Task: estimate the r²SCAN result for a Hf dopant on a Sc site in Ga₂Cu₃Sc (space group P6₃/mmc, No. 194) (sublattice concentration 1/6).
Answer: ΔE_sub 0.4 eV

Q: What does r2SCANh give for Al₂Ga₃B₁₀P₁₅ (space group P1, No. 1) (near pair) (remark: doubtful: it includes the strain energy of another functional's geometry)?
A: The pairwise interaction energy ΔE_int (positive = repulsive) is 0.146 eV.

Task: estimate the HSE result for Pt₅Fe₄Nb (space group P4/mmm, No. 123) (remark: doubtful: it includes the strain energy of another functional's geometry).
Answer: enthalpy of formation -0.6 eV atom⁻¹

Task: estimate the r²SCAN result for the (110) surface of InGaSb2 (space group Pmn21) (8.7 Å film).
Answer: specific surface energy 0.6 J m⁻²